Calculated properties

gallium zinc oxide (amorphous, 1 Ga per 1 Zn), O atom (bonded to 1 Ga and 3 Zn; 3.15 Å from the defect) at an O vacancy (charge 0; the missing O was bonded to 3 Ga; nearest metals Ga at 1.5 Å, Ga at 1.9 Å, Ga at 2.1 Å, Zn at 3.2 Å and Zn at 3.6 Å)
functional: LAK on r2SCAN geometries
remark: such values missed their lab check; a learned potential made the glass; includes a lasting rearrangement of the glass; the sign means little, as η is near 1
¹⁷O NMR quadrupolar coupling parameter C_Q: -1.93 MHz